Simulation summary

| Formula | System | Method | Si displacement from the ideal lattice site [Å] |
|---|---|---|---|
| 2H-AlN | Si_Al defect, charge state +1 | DFT-r2SCAN | 0.01 |